crystal & space group & theory & formation energy per atom [eV atom⁻¹] & experiment \\
\hline
Hf₂Pd₂Sn & P4/mbm & DFT-r2SCAN & -0.67 & - \\
SrLaIn₆ & Pmm2 & DFT-r2SCAN & -0.48 & - \\
BaAu2SnSe4 & Ama2 & r2SCAN+rVV10 & -0.73 & - \\
Ti₅GeSb₃ & P6₃/mcm & DFT-r2SCAN & -0.63 & - \\
Y₂PS & R-3m & DFT-r2SCAN & -2.14 & - \\
Li5BrO6 & C2/m & DFT-r2SCAN & -1.32 & - \\
Cu₂AuZn₃ & Cmmm & DFT-r2SCAN & -0.14 & - \\
Ca₂MgV₂O₈·2H₂O & P-1 & DFT-r2SCAN & -2.42 & - \\
Y₃NiSe₂ & Immm & DFT-r2SCAN & -1.44 & - \\
Cu4AgIn & F-43m & DFT-r2SCAN & 0.01 & - \\
Y₂InGe & P2₁/m & DFT-r2SCAN & -0.81 & - \\
TaAl & Cmcm & DFT-r2SCAN & -0.25 & TaAl (phase not stated): formation enthalpy = -19.2 kcal/mol (298 K) \\
BaMg2 & Fd-3m & DFT-r2SCAN & -0.08 & BaMg2 (β): formation enthalpy = -6.3 kJ/mol, or -0.0218 eV/atom \\
Sc₅As₂Te₂ & Cmce & DFT-r2SCAN & -1.27 & - \\
Y₃Sc₇Ni₄ & C2/m & DFT-r2SCAN & -0.19 & - \\
KCu₂MoBr₈ & P-1 & r2SCAN+U+rVV10 & -0.80 & - \\